First-principles data

HSE06 gives O-deficient site (V_O) with added H close to the a-Al2O3/a-SiO2 interface (at a depth of 1.7 Å in amorphous SiO2 from interface 1) (remark: one site in one model; a metastable level; this method missed its lab check) an E(0/-1) − E_V, with E_V of amorphous Al2O3 of 3.85 eV.